Calculations on NaSbV₄O₁₂ (P1̄) (+3% (001) biaxial strain, out-of-plane dimension fixed) with r2SCAN yield an electron effective mass m* of 3.15 m_e.

With vdW-DF, we obtain for ordered Si₀.₅Ge₀.₅ (I4̄) (remark: doubtful) an electron effective mass m* of 0.27 m_e.

Calculations on SnHfO4 (Cc) with LDA+U (remark: doubtful: it relaxed to a cell whose proportions differ from the given one's by over 8%) yield an electron effective mass m* of 0.91 m_e.

Calculations on anti-K2NiF4-type Ca₄Bi₂O (uniaxial strain ε = +0.5% along [100]) with WC yield an electron effective mass m* of 0.19 m_e.

Calculations on MgSn₃C₄N₈ (R3̄m) with PBEsol yield an electron effective mass m* of 0.56 m_e.

Calculations on KBa₂O₆Cl (R3̄m) with r2SCAN yield an electron effective mass m* of 0.67 m_e.

With LDA, we obtain for ZrSSe (Pmn2₁) an electron effective mass m* of 0.55 m_e.

Calculations on Li₂SrSe₂ (P3̄m1) with r2SCAN yield an electron effective mass m* of 0.62 m_e.

With HSE06+D3(BJ), we obtain for C₁₂H₈AuN₅O₃ (C2) an electron effective mass m* of 3.60 m_e.

Calculations on bromoform (CHBr3) (P63) (at 8 GPa) with mBEEF yield an electron effective mass m* of 0.78 m_e.

With AK13, we obtain for Cd₂MgWO₆ (P2₁/c) an electron effective mass m* of 1.11 m_e.

Calculations on GaBN2 (P-4m2) (+2% uniaxial strain along [110], other dimensions held) with SCAN+rVV10 (remark: doubtful: the result may have an error that comes from the set-up or the analysis) yield an electron effective mass m* of 0.46 m_e.

Calculations on C₁₄H₁₂O₈S₄ (P1̄) (uniaxial strain ε = +1% along [001]) with r2SCAN+D3(BJ) (remark: doubtful) yield an electron effective mass m* of 3.20 m_e.

Calculations on C₉H₇N₅ (P1̄) (at a pressure of 4.5 GPa) with rVV10 (remark: doubtful: the cell isn't fully relaxed) yield an electron effective mass m* of 2.96 m_e.

With LDA, we obtain for PbSrAsSbO₆ (F4̄3m) an electron effective mass m* of 0.26 m_e.

With MN12-SX, we obtain for Al₂SeSCl₂ (Pm) (uniaxial strain ε = +2.4% along [010]) an electron effective mass m* of 0.43 m_e.

With WC, we obtain for Na3P (Pm-3m) an electron effective mass m* of 0.17 m_e.

With WC, we obtain for orthorhombic cesium lead bromide (Pnma) an electron effective mass m* of 0.68 m_e.

With LDA, we obtain for SrB2PtO6 (R-3) (-1.2% biaxial strain in the (0001) plane) an electron effective mass m* of 2.37 m_e.

With rVV10, we obtain for C2Cl4N3P (Cmcm) (at 1.5 GPa) (remark: doubtful) an electron effective mass m* of 2.86 m_e.

With PBEsol+D3(BJ), we obtain for C₅H₈BrIN₂OTe (P1̄) (remark: doubtful) an electron effective mass m* of 4.00 m_e.

With rVV10, we obtain for C₁₄H₁₀ (P2₁) (at a pressure of 3 GPa) (remark: doubtful: the cell isn't fully relaxed) an electron effective mass m* of 1.81 m_e.

Calculations on lanthanum copper oxyselenide (P4/nmm) with r2SCAN yield an electron effective mass m* of 0.58 m_e.

Calculations on MgGeAs2 (I-42d) with WC yield an electron effective mass m* of 0.05 m_e.